DFT results

When rhombohedral Sm2(CN2)3 [#167] is calculated with r²SCAN, the bulk modulus is 80 GPa. When orthorhombic Ca2Pt3Si5 [#72] is calculated with r²SCAN, the bulk modulus is 132 GPa. When tetragonal Nb3Cu2 [#139] is calculated with GGA-PBEsol, the bulk modulus is 178 GPa. We ran r²SCAN on Pb15CuZr16O48 [P1] and found that its bulk modulus is 111 GPa. We ran r2SCAN+rVV10 on La3Zn11 [Immm] and found that its bulk modulus is 75 GPa. When monoclinic ScV3O9 [#15] is calculated with r²SCAN, the bulk modulus is 34 GPa. We ran r2SCAN+U on monoclinic BaMn2Fe4O11 [#9] and found that its bulk modulus is 167 GPa. We ran r²SCAN on Mg2Sc3TiS8 [R-3m] and found that its bulk modulus is 77 GPa. When monoclinic KFeTi3O8 [#8] is calculated with r2SCAN+U, the bulk modulus is 138 GPa. When orthorhombic BaGa2Se2S2 [#66] is calculated with r2SCAN+rVV10, the bulk modulus is 34 GPa. We ran r²SCAN on monoclinic Zn2Si2AsP3 [#5] and found that its bulk modulus is 89 GPa. When triclinic CaMn4Si5O15 [#2] is calculated with r2SCAN+U, the bulk modulus is 108 GPa. We ran r²SCAN on tetragonal Fe5Ga2Si [#123] and found that its bulk modulus is 138 GPa. We ran r2SCAN+rVV10 on tetragonal Hf2MoIn [#123] and found that its bulk modulus is 136 GPa. We ran r²SCAN on cubic Zr2TcOs [#225] and found that its bulk modulus is 202 GPa. When rock-salt ScS is calculated with r2SCAN+rVV10, the bulk modulus is 110 GPa. When trigonal PrCrTeO6 [#163] is calculated with r2SCAN+rVV10, the bulk modulus is 156 GPa. We ran r²SCAN on tetragonal NaLaTiO4 [#129] and found that its bulk modulus is 123 GPa. When CoNi8 [P-3m1] is calculated with r²SCAN, the bulk modulus is 221 GPa. When Y3Sn5 [Fdd2] is calculated with r²SCAN, the bulk modulus is 63 GPa. When tetragonal Co8Ga [#139] is calculated with r²SCAN, the bulk modulus is 197 GPa. When Sc3InO6 [R-3] is calculated with r²SCAN, the bulk modulus is 177 GPa. We ran r²SCAN on La4Bi2O9 [P1] and found that its bulk modulus is 57 GPa. When orthorhombic TaW2B4 [#71] is calculated with r2SCAN+rVV10, the bulk modulus is 350 GPa.